Calculated properties

Crystal, Space group, Case, Method, Remark, Result
Ti3Fe4Ga, P4/mmm, -, PBEsol, -, bulk modulus B0 209 GPa
Ti3Te2, I4/mmm, -, HSE12s, -, "near-Fermi-level density of states (DOS, window half-width ≈ 0.4 eV) 0.581 states/eV per atom"
HPb2PF10, P-1, "point defect O_{F} (site 3 of 5), 5% O-doped", r2SCAN, -, total spin magnetic moment of the cell 1 μ_B; largest local magnetic moment (spin contribution) 0.935 μ_B
(0001)-oriented Ni2Sn3 surface, R-3c, 10.9 Å thick layer, LDA, -, "near-Fermi-level density of states (DOS, window half-width ≈ 0.2 eV) 0.634 states/eV per atom"
PdAsN, P213, -, PET-MAD-S 1.6 (machine-learned potential), -, average volume per atom 13.6 Å³ per atom
CsSrCO3F, Amm2, "point defect K_{Sr}, on 1 of 4 sublattice sites", TASK, -, calculated widest band gap in the vicinity of the Fermi level 6.893 eV; calculated HOMO-LUMO gap 0.201 eV
ordered LaAs0.8Sb0.2, Immm, "neutral point defect V_{Sb}, 50 atoms/cell", PBEsol, -, "near-Fermi-level density of states (DOS, window half-width ≈ 0.4 eV) 0.233 states/eV per atom"
fcc palladium, -, -, PBEsol+SOC, -, "near-Fermi-level density of states (DOS, window half-width ≈ 0.4 eV) 1.807 states/eV per atom"
In4GaP5, I-4m2, "(100) surface, 6.1 Å film", PBEsol, -, surface energy σ 0.76 J m-2
Y3PdAg2, P4/mmm, -, HSEsol, -, "near-Fermi-level density of states (DOS, window half-width ≈ 0.2 eV) 0.645 states/eV per atom"
MgCd2S3, P3m1, "point defect Al_{Cd} (site 4 of 4), on 1 of 12 sublattice sites", PBEsol, doubtful, energy of substitution 0.00 eV
Ba2MgAu3Ge4, P-4m2, "Bi substituting for Ge (site 1 of 3), 1 in 16", SOGGA, -, "near-Fermi-level density of states (DOS, window half-width ≈ 0.4 eV) 0.376 states/eV per atom"
(010)-oriented Rb2ZrCl4Br2 surface, C2/m, 14.5 Å thick layer, r²SCAN+SOC, -, E_vac − E_CBM 3.69 eV
(110)-oriented Rh4Co surface, I4/m, 12.5 Å thick layer, EV93, -, "near-Fermi-level density of states (DOS, window half-width ≈ 0.2 eV) 1.658 states/eV per atom; spin polarization near the Fermi level -9.03 %; largest local magnetic moment (spin contribution) 2.003 μ_B"
Cs2RuCl5Br, I4mm, -, LDA, -, "near-Fermi-level density of states (DOS, window half-width ≈ 0.4 eV) 0.493 states/eV per atom; spin polarization near the Fermi level -79.52 %; largest local magnetic moment (spin contribution) 1.364 μ_B"
AgCu5Zn4, P4/mmm, "Mg substituting for Ag, 1 in 4", PBEsol, -, "near-Fermi-level density of states (DOS, window half-width ≈ 0.4 eV) 0.247 states/eV per atom"